DFT results

Crystal & Symmetry & Theory & Remark & Highest magnetic moment on any atom [μB] & Magnetization [T] & Modulus of the electron spin polarization P(E$_{F}$) [%] & min(E$_{non}$-FM) − E$_{FM}$ [meV per magnetic atom] \\
\hline
Ce2MgNi2 & P4/mbm & r²SCAN & the magnetic order is undecided & 0.50 & 0.13 & 34 & 4 \\